First-principles data

iridium silicide (IrSi) in No. 62, potassium diffusing by the vacancy mechanism, on Si's site, paired with a vacancy of Si, axes b < a < c / r²SCAN / Bader charge of K (at the transition state) 0.61 e / magnetic moment of K (at the transition state) 0 μB / relaxation volume (at the transition state) 11.5 Å³ / shortest K-Ir distance (at the transition state) 2.55 Å / shortest K-Si distance (at the transition state) 2.82 Å
W in No. 229, potassium on a lattice site (KW) / r²SCAN / Bader charge of K 0.39 e / magnetic moment of K 0 μB / relaxation volume 5.7 Å³ / shortest K-W distance 2.81 Å
K interstitial in a-Ni60Nb40, relaxed from the largest voids, mean over sites / r²SCAN (remark: a learned potential made the glass) / Bader charge of K (at the easiest hop's saddle) 0.49 e / Bader volume of K (at the easiest hop's saddle) 13.3 Å³ / magnetic moment of K (at the easiest hop's saddle) 0 μB / distance from K to its nearest atom (at the easiest hop's saddle) 2.46 Å
K-for-Ru substitution in amorphous Ru46W28N26, mean over sites / r²SCAN (remark: a learned potential made the glass) / Bader charge of K 0.56 e / Bader volume of K 12.8 Å³ / magnetic moment of K 0 μB / distance from K to its nearest atom 2.39 Å
nickel silicide (NiSi2) in No. 225, potassium diffusing by the vacancy mechanism, on Si's site, paired with a vacancy of Si / r²SCAN / Bader charge of K (at the transition state) 0.57 e / magnetic moment of K (at the transition state) 0 μB / relaxation volume (at the transition state) 9.4 Å³ / shortest K-Ni distance (at the transition state) 2.44 Å / shortest K-Si distance (at the transition state) 2.80 Å